Within rigid-ion Morse (force field), MgZnTi2O6 (R3) is found to have an elastic-constant Debye temperature TD of 626.4 K. GaAl3BAs5 (Imm2) was studied in HSE, where its enthalpy of formation equals -0.37 eV per atom. Within DFT-LDA, Ge replacing Ga (10-fold site) in Sc3Cu2Ga3 (Cmcm) (1 in 18) is found to have a mean density of states in a window of roughly ±0.4 eV centred on EF of 0.677 states/eV per atom. Within HSE, a (0001)-oriented surface of La2Se3 (R-3c) (6.5 Å film) is found to have a mean nearest-neighbor separation of 2.825 angstrom, a vertical distance between the film's topmost and bottommost nuclei of 4.569 angstrom and a shortest interatomic distance of 2.781 angstrom. Within DFT-LDA, the (010) surface of Pb4SnSTe4 (Cm) (9.1 Å film) is found to have an IP of 4.92 eV. Within DFT-LDA, a two-dimensional crystal of MoSSe (Pmma) (2 layers) is found to have an IP of 5.56 eV. Within rVV10, Ru substituting for Ta in 1T-TaS2 (P-3m1) (11.1% Ru) is found to have a mean density of states in a window of roughly ±0.4 eV centred on EF of 0.415 states/eV per atom. Neutral antisite Fe on the Co sublattice in Hf2FeIr2CoGa2 (P-4m2) (32-atom cell) was studied in r²SCAN (remark: doubtful), where its mean density of states in a window of roughly ±0.4 eV centred on EF equals 0.274 states/eV per atom, its spin polarization P close to the Fermi level equals 8.64 %, its total magnetization of the cell equals 3.105 μ_B and its maximum atom-resolved spin moment equals 1.380 μ_B.